First-principles data

At the r²SCAN level, marcasite lithium superoxide shows a formation enthalpy of -0.99 eV atom⁻¹.

At the PBE level, LaO₂ (Fm3̄m, No. 225) shows a formation enthalpy of -2.64 eV atom⁻¹.

According to PBE, Ba₃O₉Sc₄ (R3̄m, No. 166) has a formation enthalpy of -3.22 eV atom⁻¹.

At the r2SCAN+D4 level, Ge2As2Te5 (P-3m1) shows a formation enthalpy of 0.01 eV atom⁻¹.

According to HSEsol, F₃LiTl₂ (Cmcm, No. 63) has a formation enthalpy of -2.06 eV atom⁻¹.

At the PBE level, Mg2TeS (Cmmm) shows a formation enthalpy of -1.11 eV atom⁻¹.

At the r²SCAN level, Cr₂H₅RbS (Amm2, No. 38) shows a formation enthalpy of -0.26 eV atom⁻¹.

At the PBE level, CrF₆HgMn (P4₂/mmc, No. 131) shows a formation enthalpy of -2.11 eV atom⁻¹.

At the PBE+U level, Fe₂Mn₃O₈ (C2/m, No. 12) shows a formation enthalpy of -1.77 eV atom⁻¹.

At the r²SCAN level, manganese chromate (I4₁md, No. 109) shows a formation enthalpy of -2.08 eV atom⁻¹.

At the r²SCAN level, MnO₁₂Rb₂Sb₄ (C2/m, No. 12) shows a formation enthalpy of -1.69 eV atom⁻¹.

According to r2SCAN+rVV10, I₅SbSr₂Te (C2/m, No. 12) has a formation enthalpy of -1.36 eV atom⁻¹.

At the r²SCAN level, BEu₂N₃Sr (P4/mmm, No. 123) shows a formation enthalpy of -1.18 eV atom⁻¹.

At the r2SCAN+rVV10 level, copper(II) sulfide (P3̄m1, No. 164) shows a formation enthalpy of -0.10 eV atom⁻¹. Measurements on CuS (covellite, P63/mmc) find a formation enthalpy of -53.1 kJ/mol (298.15 K).

According to PBE, Bi₂Ge₂S₅ (P3̄m1, No. 164) has a formation enthalpy of -0.28 eV atom⁻¹.

At the PBE level, FeH₆MnNa₂ (P3̄m1, No. 164) shows a formation enthalpy of -0.10 eV atom⁻¹.

According to r²SCAN, Ba₂N₃P (Cmcm, No. 63) has a formation enthalpy of -1.01 eV atom⁻¹.

At the r2SCAN+rVV10 level, Cs2ThSe3 (C2/m) shows a formation enthalpy of -1.82 eV atom⁻¹.

At the r²SCAN level, GeLiZr (P4/nmm, No. 129) shows a formation enthalpy of -0.67 eV atom⁻¹.

At the r²SCAN level, CoCu₄ (R3̄m, No. 166) shows a formation enthalpy of 0.06 eV atom⁻¹.

According to r2SCAN+rVV10, cesium hexafluorovanadate(V) (R3̄, No. 148) has a formation enthalpy of -3.15 eV atom⁻¹.

According to r²SCAN, Ag2O2(CO3) (Imm2) has a formation enthalpy of -0.44 eV atom⁻¹.

At the PBE+U level, Ni₂O₅S (I4₁/amd, No. 141) shows a formation enthalpy of -1.43 eV atom⁻¹.

At the r2SCAN+U level, nickel chromite (I4₁/amd, No. 141) shows a formation enthalpy of -1.98 eV atom⁻¹. Experiment gives NiCr2O4 (phase not stated) a formation enthalpy of -1392 kJ/mol (298 K).